First-principles data

Calculations on YRhBC [P4/nmm] with r2SCAN yield a unscreened plasma energy of free electrons of 4.88 eV, a least unscreened plasma energy over polarisations of 3.55 eV, a lowest plasmon of 13.14 eV, a plasmonic quality −ε1/ε2 at 633 nm of 0.07, a sunlight absorbed by an opaque piece of 44 % and a daylight through a 10 nm film of 33 %. Calculations on CoPt₉Ga₂ [P4/mmm] with r2SCAN yield a formation energy of -0.3 eV/atom.